According to DD-r²SCANH with spin-orbit coupling, the sodium bismuth oxide NaBiO2 (C2/c) has a minimum direct energy gap less the fundamental gap with the dielectric-dependent hybrid DD-r²SCANH of 0.00 eV.